DFT results

Task: estimate the r²SCAN result for Hf5GaSn3 (P63/mcm).
Answer: 5d orbital population per Hf atom (occupied states) 3.2, DOS-weighted average of E − EF over occupied Hf 5d states -1.95 eV, 4s orbital population per Ga atom (occupied states) 1.1, DOS-weighted average of E − EF over occupied Ga 4s states -6.80 eV, 4p orbital population per Ga atom (occupied states) 2.3 and DOS-weighted average of E − EF over occupied Ga 4p states -2.96 eV

Task: estimate the r²SCAN result for La2Ni4Sn3Ge (P-4m2).
Answer: 5s orbital population per Sn atom (occupied states) 1.4, DOS-weighted average of E − EF over occupied Sn 5s states -7.71 eV, 5p orbital population per Sn atom (occupied states) 2.9, DOS-weighted average of E − EF over occupied Sn 5p states -2.81 eV, 4s orbital population per Ge atom (occupied states) 1.5 and DOS-weighted average of E − EF over occupied Ge 4s states -8.65 eV

Task: estimate the r²SCAN result for LaZn2 (Fd-3m).
Answer: 5d orbital population per La atom (occupied states) 3.0, DOS-weighted average of E − EF over occupied La 5d states -1.77 eV, 4f orbital population per La atom (occupied states) 0.2, DOS-weighted average of E − EF over occupied La 4f states -1.05 eV, 3d orbital population per Zn atom (occupied states) 10 and DOS-weighted average of E − EF over occupied Zn 3d states -7.16 eV

Task: estimate the r2SCAN+rVV10 result for Sr2IrP (Amm2).
Answer: 5d orbital population per Ir atom (occupied states) 8.6, DOS-weighted average of E − EF over occupied Ir 5d states -2.47 eV, 3p orbital population per P atom (occupied states) 4.3 and DOS-weighted average of E − EF over occupied P 3p states -3.64 eV

Task: estimate the r²SCAN result for Ni4Cu4Ga (I4/mmm).
Answer: 4p orbital population per Ga atom (occupied states) 2.7 and DOS-weighted average of E − EF over occupied Ga 4p states -4.43 eV

Task: estimate the r²SCAN result for Zr2Co5AlB2 (P4/mbm).
Answer: 4d orbital population per Zr atom (occupied states) 3.1, DOS-weighted average of E − EF over occupied Zr 4d states -3.17 eV, 3d orbital population per Co atom (occupied states) 7.9, DOS-weighted average of E − EF over occupied Co 3d states -2.34 eV, 3p orbital population per Al atom (occupied states) 2.5 and DOS-weighted average of E − EF over occupied Al 3p states -3.56 eV

Q: What does r²SCAN give for Ce2MgCu2 (P4/mbm)?
A: The 5d orbital population per Ce atom (occupied states) is 2.6, the DOS-weighted average of E − EF over occupied Ce 5d states is -1.82 eV, the 4f orbital population per Ce atom (occupied states) is 1.1, the DOS-weighted average of E − EF over occupied Ce 4f states is -0.34 eV, the 3d orbital population per Cu atom (occupied states) is 9.7 and the DOS-weighted average of E − EF over occupied Cu 3d states is -3.39 eV.

Task: estimate the r²SCAN result for NpPu2N3 (Immm).
Answer: 6d orbital population per Np atom (occupied states) 1.8, DOS-weighted average of E − EF over occupied Np 6d states -3.10 eV, 5f orbital population per Np atom (occupied states) 3.8, DOS-weighted average of E − EF over occupied Np 5f states -1.22 eV, 6d orbital population per Pu atom (occupied states) 1.7 and DOS-weighted average of E − EF over occupied Pu 6d states -2.92 eV

Task: estimate the r²SCAN result for Tl2SrP2O6 (C2/m).
Answer: 6s orbital population per Tl atom (occupied states) 1.9, Tl 6s-band center vs. VBM (occupied states) -3.10 eV, 6p orbital population per Tl atom (occupied states) 0.5, Tl 6p-band center vs. VBM (occupied states) -2.96 eV, 3p orbital population per P atom (occupied states) 1.5 and P 3p-band center vs. VBM (occupied states) -5.27 eV

Q: What does r2SCAN+U give for Rb2MoOF5 (I4mm)?
A: The 4p orbital population per Rb atom (occupied states) is 6.0, the Rb 4p-band center vs. VBM (occupied states) is -9.25 eV, the 4d orbital population per Mo atom (occupied states) is 3.3, the Mo 4d-band center vs. VBM (occupied states) is -4.62 eV, the 2p orbital population per O atom (occupied states) is 4.6 and the O 2p-band center vs. VBM (occupied states) is -3.26 eV.

Q: What does r2SCAN+U give for CaCuNiF6 (P4_2nm)?
A: The 3d orbital population per Cu atom (occupied states) is 9.1, the Cu 3d-band center vs. VBM (occupied states) is -3.09 eV, the 3d orbital population per Ni atom (occupied states) is 8.1, the Ni 3d-band center vs. VBM (occupied states) is -1.85 eV, the 2p orbital population per F atom (occupied states) is 5.8 and the F 2p-band center vs. VBM (occupied states) is -3.03 eV.

Task: estimate the r²SCAN result for Hf4InGe7 (I-4m2).
Answer: 5d orbital population per Hf atom (occupied states) 3.3, DOS-weighted average of E − EF over occupied Hf 5d states -2.93 eV, 5s orbital population per In atom (occupied states) 1.0, DOS-weighted average of E − EF over occupied In 5s states -6.42 eV, 5p orbital population per In atom (occupied states) 2.0 and DOS-weighted average of E − EF over occupied In 5p states -4.52 eV